Computed values

Cs2HgGeSe4 (space group I-42m), -3.6% uniaxial strain along [110] | GGA-PBEsol | energy relative to the unstrained cell 1.934 meV/atom | uniaxial stress, positive in tension -0.547 GPa
CaZn<sub>7</sub>O<sub>8</sub> (space group #156), +1.5% biaxial strain in the (10-10) plane | SevenNet-l3i5 (machine-learned potential) | energy relative to the unstrained cell 2.630 meV/atom | mean in-plane stress, positive in tension 2.173 GPa
L1₂-ordered Pt<sub>3</sub>Ag, +1% uniaxial strain along [110] | PET-OMat-S (machine-learned potential) | energy relative to the unstrained cell 0.743 meV/atom | uniaxial stress, positive in tension 1.463 GPa
HgZnS<sub>2</sub> (space group #33), +1% biaxial strain in the (001) plane | Stillinger-Weber (force field) | energy relative to the unstrained cell 1.381 meV/atom | mean in-plane stress, positive in tension 0.948 GPa
dititanium nitride (space group #164), +1.2% shear strain between [11-20] and [1-100] | MACE-MPA-0 (machine-learned potential) | energy relative to the unstrained cell 0.751 meV/atom | shear stress 1.621 GPa
In<sub>6</sub>PSb<sub>5</sub> (space group #21), +2.25% shear strain between [100] and [010] | r²SCAN | energy relative to the unstrained cell 1.637 meV/atom | shear stress 0.693 GPa
Mg<sub>3</sub>ZnO<sub>4</sub> (space group #156), +1.5% biaxial strain in the (0001) plane | r²SCAN | energy relative to the unstrained cell 3.870 meV/atom | mean in-plane stress, positive in tension 3.635 GPa
rubidium hexafluorotantalate(V) (space group #225), +2% uniaxial strain along [001], other dimensions held | SG4 | energy relative to the unstrained cell 0.220 meV/atom | uniaxial stress, positive in tension 0.488 GPa
CsBrF<sub>2</sub> (space group #166), +1.5% biaxial strain in the (0001) plane, other dimensions held | GGA-PBEsol | energy relative to the unstrained cell 1.019 meV/atom | mean in-plane stress, positive in tension 0.448 GPa
10H-SiC (space group P3m1), +1% biaxial strain in the (10-10) plane, other dimensions held | GFN1-xTB (tight binding) | energy relative to the unstrained cell 3.512 meV/atom | mean in-plane stress, positive in tension 4.880 GPa
MgPd<sub>5</sub> (space group #65), +1.2% biaxial strain in the (001) plane | PET-MAD-S 1.6 (machine-learned potential) | energy relative to the unstrained cell 1.362 meV/atom | mean in-plane stress, positive in tension 1.104 GPa
MnFe<sub>2</sub>Co<sub>3</sub> (space group #123), +1.2% biaxial strain in the (110) plane | MEAM (force field) | energy relative to the unstrained cell 3.809 meV/atom | mean in-plane stress, positive in tension 4.284 GPa
h-boron nitride (space group #194), +3.6% uniaxial strain along [1-100] | LDA | energy relative to the unstrained cell 29.41 meV/atom | uniaxial stress, positive in tension 30.56 GPa
beryllium telluride (space group #216), -1.2% biaxial strain in the (110) plane | WC | energy relative to the unstrained cell 2.831 meV/atom | mean in-plane stress, positive in tension -1.667 GPa
thortveitite (scandium pyrosilicate) (space group #12), -0.5% uniaxial strain along [001] | r²SCAN | energy relative to the unstrained cell 0.153 meV/atom | uniaxial stress, positive in tension -0.866 GPa
Ga<sub>2</sub>Se<sub>2</sub>Te (space group #109), -1% uniaxial strain along [001] | PET-OMAD-S (machine-learned potential) | energy relative to the unstrained cell 0.263 meV/atom | uniaxial stress, positive in tension -0.284 GPa